First-principles data

With ωB97X-D3(BJ), we obtain for gaseous OsI3⁻ (quintet, anion of: osmium triiodide) a central atom–ligand distance d(Os–I) of 2.605 Å and an angle I-Os-I of 120 °.
Calculations on one Cl atom replacing one Si atom 1.9 Å under the Si-terminated (011) face of PtSi (b < a < c setting) with rev-vdW-DF2 (remark: this method missed its lab check on pure metals; metastable, as a structure with a displaced host atom lies over 1 eV lower) yield a Cl-for-Si substitutional energy with μ(Cl) = E(HCl, gas) − ½E(H$_{2}$, gas) and μ(Si) = E(solid Si) per atom of 3.30 eV and an energy of segregation from the corresponding site 5.1 Å deep to this site (negative if favorable) of 0.29 eV.
With PBEsol ΔSCF on r2SCAN+rVV10 geometries, we obtain for an N atom (in C8H25MoN4; bonded to H, 2 C and Mo) of reacted Mo(NMe2)4 (turned into C8H25MoN4 (with H from the slab, on O)) on amorphous SiO$_{2}$ with a surface OH density of 4.1 nm⁻² (adsorption density 0.69 nm⁻²) (remark: not checked against measurements; one small patch, and a learned potential made the glass; the surface is metastable, as it has a lower form; other products may be lower) a core-level N 1s binding-energy shift (relative to N bonded to 2 C and Mo in gaseous Mo(NMe2)4) of 1.68 eV.
With DD-PBE0, we obtain for oxygen interstitial in low-density a-InGaZnO$_{4}$ with a density of 5.24 g cm⁻³ (site of a peroxide dumbbell at defect charge 0, one O lying 1.94 and 1.97 Å from two Ga atoms, its partner 1.97 Å from Zn and 2.34 Å from In) (remark: a learned potential made the glass; not checked against measurements, and a related check on crystals missed; one site in one model; includes a lasting rearrangement of the glass) an E$_{c}$ − ε(0/2-) of 1.42 eV and an ε(0/2-) − E$_{v}$ of 2.48 eV.
With r2SCAN+rVV10, we obtain for the etch step (*Si)2GeF2 + HF(g) + H2O(g) → (*Si)GeF3 + *SiH + H2O(g) (HF breaking the Ge-Si back bond, with H2O as the proton's relay; once the site has reacted with 1 HF) on Si$_{0.5}$Ge$_{0.5}$(100)-(2×1) with one H per dimer atom (Ge site with initial d(Ge–F) = 1.74, 1.76 Å and d(Ge–Si) = 2.39, 2.39 Å, 1.22 nm² supercell) (remark: one random arrangement of the alloy) a Ge-F separation at the saddle point (bond formed in the reaction) of 1.78 Å, an O-H separation at the saddle point (bond formed in the reaction) of 0.97 Å, a Si-H separation at the saddle point (bond formed in the reaction) of 1.81 Å, a r(F-H) at the TS, bond broken of 2.57 Å, a r(O-H) at the TS, bond broken of 1.26 Å and a r(Ge-Si) at the TS, bond broken of 2.84 Å.
Calculations on an O atom (bonded to 2 In, 1 Ga and 1 Zn at 1.90 to 2.53 Å) in amorphous mixed oxide of indium, gallium and zinc in the atomic proportions 4:2:3 (non-defective cell, melt-quench realization 3) with LAK on r2SCAN geometries (remark: such values missed their lab check; a learned potential made the glass) yield a C_Q(¹⁷O) of 3.02 MHz.
Calculations on interstitial Pd (Pd$_{\mathrm{i}}$) in PdAl (space group P2$_{1}$3) with r2SCAN (remark: not checked against measurements) yield an effective formation energy at 300 °C and exact stoichiometry of 3.42 eV.
Calculations on La3Pt2 (space group R-3) (r2SCAN structure) with LAK + Boltzmann transport with a constant mean free path (remark: not checked against measurements) yield an orbital MR (B ⊥ I, Bλ = 100 T nm, three-axis average) of 6.6 %, an orbital MR (B ⊥ I, Bλ = 1000 T nm, three-axis average) of 130 %, a longitudinal orbital MR (three-axis average, field × mean free path = 100 T nm) of 3.9 % and a longitudinal orbital MR (three-axis average, field × mean free path = 1000 T nm) of 61 %.